First-principles data

We ran LAK on r²SCAN geometries on an H atom (neighbours Ga at 1.76 Å (which has 3 O), Ga at 1.77 Å (3 O); nearest O at 2.67 and 2.69 Å) at an O vacancy holding one H (charge +1; as H on metal; the missing O was bonded to 3 Ga; nearest metals Ga at 1.8 Å, Ga at 2.0 Å, Ga at 2.5 Å, Ga at 3.4 Å and In at 3.6 Å) in amorphous multicomponent oxide with In, Ga and Zn cations in a mole ratio of 1:4:1 (remark: such values missed their lab check, which had only other elements; a learned potential made the glass) and found that its C_Q (e²qQ/h) of ²H is 0.058 MHz and its EFG asymmetry parameter η is 0.43.